gaseous VCl
functional: PBE0-D3(BJ)
distance from the central V to the ligand Cl atom: 2.205 Å
intrinsic atomic orbital charge on the central V: 0.55 e
atoms-in-molecules (AIM) charge of the central V atom: 0.69 e